## BiAg₂KCl₆ (space group R3, No. 146)
r2SCAN+rVV10 results
electron effective mass in the ab plane: 0.99 m₀
me*[001]: 23 m₀